Within DD-PBE0 on HSE06 geometries, Ga on Al's site next to a vacancy of N in wurtzite AlN (P63mc) (charge +2, spin 1/2, about Cs symmetry, nucleus: Al with 3 N at 1.82 Å, 3.63 Å from the atom with the most spin) is found to have a quadrupole coupling eQVzz/h of ²⁷Al of 28.2 MHz and a net spin on the atom (in its Voronoi cell) of 0.065 electrons.